Computed values

r2SCAN predicts that a substitutional P impurity at the As site (site 3 of 3) in Al6As5Sb (P-4m2, #115) (substituted fraction x = 1/20) has a lattice parameter a of 4.071 angstrom, a cell parameter along the c axis of 17.23 angstrom, an average bond length at the dopant site (4 nearest neighbors) of 2.411 angstrom and a relative variation of the volume per atom of -0.452 %.